DFT results

interstitial boron near the interface between amorphous SiO2 and the underlying amorphous InGaZnO4 (0.6 Å into the amorphous SiO2 from interface 2, bonded to 3 O at charge +3, bonded to 3 O at charge +1, Fermi level at the VBM of amorphous InGaZnO4, against α-rhombohedral B) was studied in HSE06 hybrid DFT (remark: one site in one model; not converged with the cell's size; not checked against measurements), where its E^f (q = +2) equals -4.61 eV and its E^f (q = +1) equals -2.99 eV.
Within HSE06 hybrid DFT, Bi on Si's site next to Zn on Si's site in diamond cubic Si in Fd-3m (charge 0, spin 1/2, about Cs symmetry, nucleus: Si with 3 Si at 2.33 to 2.35 Å and 1 Bi at 2.63 Å, 6.25 Å from the atom with the most spin) (remark: probably depends on the cell's size; the isotropic part lacks core polarization) is found to have a ²⁹Si A-tensor principal component of least magnitude of 1.73 MHz, a middle principal silicon-29 HFC value by magnitude of 1.82 MHz and a ²⁹Si HF tensor principal value Aii (largest in magnitude) of -9.42 MHz.
The band of the O-H stretch of OH bonded to Ga (one mode per cell) at the reacting site before the step O-H* + WF6 → O-WF5* + HF on amorphous InGaZnO4 with 6.9 OH per nm² (1.2 nm² cell) was studied in rev-vdW-DF2 (remark: one small patch, and a learned potential made the glass), where its average bond length for the stretching mode equals 0.973 Å.
P on C's site next to vanadium (V, which isn't a vacancy) on Si's site in 4H-SiC in P63mc (4H polytype, charge +2, C3v symmetry) was studied in r2SCAN meta-GGA, where its mean P–Si distance (defect P to 3 Si neighbours) equals 2.176 Å and its net μ_spin equals 0 Bohr magnetons.
the gas-phase ligand exchange PtH(CH3)2Cp + SiH4 → PtH2(CH3)Cp + SiH3CH3 was studied in PBE0-D3(BJ)//ωB97X-D3(BJ) (remark: not checked against measurements), where its ΔrH(298 K) equals -62.8 kJ/mol.
the fcc Rh Σ3(112)[1-10] symmetric tilt GB with Co solute (dopant on Rh site, 1.41 dopant atoms/nm²) was studied in DFT (PBEsol), where its moment on the Co solute atom equals 1.58 Bohr magnetons.
Mo(PF3)3 on (110)-oriented tetragonal MoSi2 with a mixed Mo/Si terminating layer was studied in rev-vdW-DF2 (remark: a ligand is bound by another atom than usual), where its nearest surface Si distance from adsorbate Mo equals 2.36 Å, its shortest molybdenum-molybdenum bond from adsorbate to surface equals 2.51 Å, its nearest surface Mo distance from adsorbate P equals 2.32 Å, its maximum Mo-F bond length within the adsorbate equals 2.53 Å, its maximum Mo-P bond length within the adsorbate equals 3.10 Å and its maximum F-P bond length within the adsorbate equals 1.66 Å.
amorphous TiB2 was studied in r2SCAN meta-GGA (remark: not checked against measurements; a learned potential made the glass), where its density equals 4.17 g/cm³ and its rough bulk modulus equals 210 GPa.